CaMgLa2 [P4mm, No. 99] was studied in MACE-MPA-0 (machine-learned potential) (remark: without LO-TO splitting), where its highest Γ-point phonon frequency equals 183 cm⁻¹.